AlAs (F-43m), recoiling As atom, bonded to 4 Al, 144-atom cell at 0 K, kicked along [-0.08 -1 -0.75], 33° from pointing at a bonded neighbour, on a line that passes 0.6 Å from the As atom 4.0 Å ahead; r²SCAN molecular dynamics; maximum kinetic energy of any atom other than the PKA at a recoil energy of 6.91 eV 1.7 eV; maximum kinetic energy of any atom other than the PKA at a recoil energy of 8.29 eV 2.0 eV; maximum kinetic energy of any atom other than the PKA at a recoil energy of 9.95 eV 2.4 eV; maximum kinetic energy of any atom other than the PKA at a recoil energy of 11.9 eV 3.2 eV; maximum kinetic energy of any atom other than the PKA at a recoil energy of 14.3 eV 3.3 eV; maximum kinetic energy of any atom other than the PKA at a recoil energy of 17.2 eV 3.9 eV